{"formula": "cubic lithium bismuthide", "xc": "DFT (PBEsol)", "directionally averaged hole effective mass (harmonic mean) [m_0]": 0.216}
{"formula": "ordered In0.5Ga0.5S0.5Se0.5", "case": "sheet, uniaxially strained by +2% along a shortest lattice vector", "xc": "PBEsol+D3(BJ)", "directionally averaged hole effective mass (harmonic mean) [m_0]": 0.275, "E_strained − E_unstrained [meV per atom]": 2.251, "in-plane uniaxial stress (+ tensile, − compressive) [N/m]": 1.159}